LDA run on Al5GaNi6 [#65], (010) facet, 18.3 Å slab finished: work function = 4.83 eV
HISS run on Al8CuMoTa [#8], neutral Mo antisite on the Al site (MoAl) (next to 7 Al, 3 Cu and 2 Mo), cell size N_atoms = 33 finished: density of states within about 0.4 eV of the Fermi level = 0.220 states/eV per atom
PET-MAD-S 1.6 (machine-learned potential) run on As2In6NPSb2 [#8] finished: formation energy = -0.16 eV/atom
HSE06 run on W3Mo3Al2 [Pmm2], Si substituting for Al (site 1 of 2), 1 in 8 finished: density of states within about 0.4 eV of the Fermi level = 0.359 states/eV per atom
PBEsol run on CuFePt6 [#123], Ga-for-Cu substitution (GaCu), sublattice concentration 1/4 finished: substitution energy = -1.24 eV
PBEsol run on CrGa2Ir [#225], (110) facet, 4.3 Å slab finished: mean distance to the nearest neighbour = 2.609 Å, distance between the film's outermost nuclei = 2.519 Å, shortest distance between two atoms = 2.584 Å
r2SCAN run on La3NSeTe [#11] finished: calculated band gap = 0.00 eV
PBEsol run on CdSe (cadmium selenide) [#136], (001) facet, 8.6 Å slab finished: surface energy = 0.35 J/m2
HSE06 run on AgSSrTe2Y [#63], (010) facet, 7.1 Å slab finished: mean distance to the nearest neighbour = 2.710 Å, distance between the film's outermost nuclei = 5.036 Å, shortest distance between two atoms = 2.667 Å
optB86b-vdW run on CrO4Ru [#65], (100) facet, 12.6 Å slab (remark: doubtful) finished: net magnetic moment = 0.03 μB/atom
vdW-DF-C09 run on lithium tungstate-IV, (001) facet, 12.5 Å slab finished: electron affinity = 3.26 eV
r2SCAN run on Li6Nb2O6P [#1], near pair (remark: doubtful: the reference from which the result counts may be unsound) finished: interaction energy of the pair (negative for attraction) = -0.178 eV
HSE12 run on CuIr3Zn4 [#139] finished: density of states within about 0.4 eV of the Fermi level = 0.243 states/eV per atom
PBEsol run on Rh2NiAl4 [R-3m] finished: bulk modulus = 164 GPa
r2SCAN+rVV10 run on TiCu2Al [Fm-3m] finished: density of states within about 0.4 eV of the Fermi level = 0.405 states/eV per atom
TASK run on 1T-platinum disulfide, Co-for-Pt substitution (CoPt), with 16.7% cobalt (remark: doubtful) finished: net spin moment of the cell = 0.115 μB, largest spin moment on one atom = 0.009 μB
PBEsol run on GaInSb2 [#122] finished: lowest optical phonon at the zone centre (negative if imaginary) = 41.83 cm⁻¹
MS0 run on Hf2S3Se5Zr2 [#1], neutral S vacancy (VS) (site 2 of 3), cell size N_atoms = 48 (remark: doubtful: the moment doesn't fit the electron count, so bands are partly filled on this k-mesh) finished: net spin moment of the cell = 1.025 μB, largest spin moment on one atom = 0.264 μB
HSE12 run on Ba5Bi2O2 [C2/m], (110) surface, 10.3 Å film finished: calculated band gap = 1.04 eV
HSEsol run on B20 AlPt [#198], Mn-for-Pt substitution (MnPt), with 3.12% manganese (remark: doubtful) finished: net spin moment of the cell = 4.4 μB
r2SCAN+rVV10 run on chalcopyrite copper gallium telluride, Ge-for-Cu substitution (GeCu), sublattice concentration 1/16 (remark: doubtful: it includes the strain energy of another functional's geometry) finished: substitution energy = 2.43 eV
BEEF-vdW run on CdNi4Y [#216] finished: volume = 14.8 Å³/atom
LDA run on Ge3Sn2 [#12], In-for-Ge substitution (InGe) (site 2 of 3), sublattice concentration 1/18 finished: density of states within about 0.4 eV of the Fermi level = 0.153 states/eV per atom
BLYP run on Mg2SeTe [#123], As-for-Te substitution (AsTe), sublattice concentration 1/8 finished: calculated widest gap near the Fermi level = 0.769 eV, calculated gap between filled and empty levels = 0.000 eV
r2SCAN run on Au2RhSr8 [#12] finished: density of states within about 0.4 eV of the Fermi level = 0.675 states/eV per atom
HSE06 run on Fe2P2O7 (ferrous pyrophosphate) [#14], neutral Cu at an interstitial site (Cu_i), supercell size: 44 atoms, reference: pure elements (remark: doubtful: it includes the strain energy of another functional's geometry) finished: formation energy = 4.00 eV
PBEsol run on TiMo2SiC4 [P3m1], (11-20) surface, 8.3 Å film (remark: doubtful: the gap is so narrow that the bands may be crossed or inverted) finished: calculated band gap = 0.09 eV
rev-vdW-DF2 run on Mo4S2Se5Te [#156], neutral Mo antisite on the Se site (MoSe) (site 3 of 5), cell size N_atoms = 36 (remark: doubtful: the moment doesn't fit the electron count, so bands are partly filled on this k-mesh) finished: net spin moment of the cell = 1.546 μB, largest spin moment on one atom = 0.746 μB
r2SCAN run on Al4IrPd3 [#146], Ag-for-Ir substitution (AgIr), sublattice concentration 1/4 finished: lattice constant a = 6.910 Å, lattice constant c = 8.370 Å, mean distance from the doped site to its 7 nearest neighbours = 2.681 Å, change in volume per atom = 0.849 %
PBEsol run on Pt7Ag5 [P2/m], neutral Pt-on-Ag antisite (next to 8 Ag and 4 Pt), 24-atom cell, Pt-rich finished: formation energy = 0.27 eV
SOGGA run on CaLa2O2, thin film exposing the (101) face, ~12 Å thick, indexed on the ordered crystal's axes, outermost La replaced by Pr finished: work function = 2.25 eV
r2SCAN run on NiV2O6 [C2/c], neutral O interstitial, 36-atom cell, from the pure elements finished: formation energy = 1.21 eV